Calculated properties

When one V atom on a free-standing trigonal-prismatic (1H) WSe₂ monolayer missing two adjacent Se atoms from its upper face (at the saddle point for penetration through the sheet) is calculated with r2SCAN+rVV10, the distortion energy of the sheet is 3.68 eV.

We ran r2SCAN+rVV10 on single Sc atom on Se-deficient freestanding monolayer GaSe, one Se atom removed from the top surface (at the saddle point for penetration through the sheet) and found that its distortion energy of the sheet is 4.91 eV.

We ran r2SCAN+rVV10 on single Re atom on Se-deficient freestanding monolayer InSe, one Se atom removed from the top surface (at the saddle point for penetration through the sheet) and found that its distortion energy of the sheet is 5.78 eV.

We ran r2SCAN+rVV10 on one Ar atom on free-standing graphene with a four-atom hole (one C and its three neighbours) (at the transition state for permeation) and found that its strain energy of the sheet is 1.01 eV and its total magnetic moment is 2 Bohr magnetons.

When single Nb atom on S-deficient freestanding monolayer 1T-PtS₂, with a closest pair of S atoms removed from the top and bottom surfaces (at the saddle point for penetration through the sheet) is calculated with r2SCAN+rVV10, the distortion energy of the sheet is 3.72 eV.

We ran r2SCAN+rVV10 on single Y atom on suspended h-BN monolayer containing one Stone-Wales (5-7-7-5) defect (at the saddle point for penetration through the sheet) (remark: the atom heals the defect) and found that its distortion energy of the sheet is 0.35 eV.

When one Cs atom on free-standing monolayer 1H-WSe2 with a vacancy of one W and three of its Se neighbours (cut from the upper face) (at the transition state for passing through) is calculated with r2SCAN+rVV10 (remark: the saddle is unconfirmed), the distortion energy of the sheet is 2.55 eV.